orthorhombic FrPdS2 (Cmcm, No. 63) by GGA-PBEsol -> lowest optical-branch frequency at the BZ center (negative for an imaginary mode) 20.90 cm⁻¹
tetragonal Ba2PdAgC (P4/mmm, No. 123) by MACE-MPA-0 (machine-learned potential) -> lowest optical-branch frequency at the BZ center (negative for an imaginary mode) 39.69 cm⁻¹
fluorite HfO2 by GAM -> lowest optical-branch frequency at the BZ center (negative for an imaginary mode) 182.1 cm⁻¹
orthorhombic ordered Sn0.5Ge0.5O2 (Pmmm, No. 47) by MACE-MPA-0+D3(BJ) (machine-learned potential) -> lowest optical-branch frequency at the BZ center (negative for an imaginary mode) 90.33 cm⁻¹
CdSnSe2 (P4/mmm) by GGA-PBEsol -> lowest optical-branch frequency at the BZ center (negative for an imaginary mode) 40.06 cm⁻¹
orthorhombic CaSnSb2O8 (Cmmm, No. 65) by HSE -> lowest optical-branch frequency at the BZ center (negative for an imaginary mode) 106.2 cm⁻¹
monoclinic InAl3Ga2N6 (Cm, No. 8), under biaxial strain of -3% in the (001) plane by r²SCAN -> lowest optical-branch frequency at the BZ center (negative for an imaginary mode) 141.1 cm⁻¹, mean clamped-ion dielectric constant 4.929, orientationally averaged refractive index in the long-wavelength limit 2.220
hexagonal Mg3ZnGa2Al3 (P-62m, No. 189) by HSE -> lowest optical-branch frequency at the BZ center (negative for an imaginary mode) 112.1 cm⁻¹